DFT results

a-TiO2 (4.1 OH/nm²), reaction C2H5O* + H2O → EtOH + OH* at a full inhibitor layer of ethanol (bound by EtOH + OH* → C2H5O* + H2O; 4.1 per nm²), 1.46 nm² of surface per supercell by HSE06-D3(BJ)//r²SCAN+rVV10 (remark: r2SCAN+rVV10 missed its lab check on layers' densities and losses; one patch of a glass that a learned potential made) -> E_a from the adsorbed state 0.81 eV, transition-state level, with the zero of energy at the separated reactants 0.04 eV, final-state energy with products adsorbed, relative to reactants at infinite separation -0.32 eV, reaction energy from the separated reactants to the separated products 0.32 eV, desorption energy E_des of the gas-phase product 0.64 eV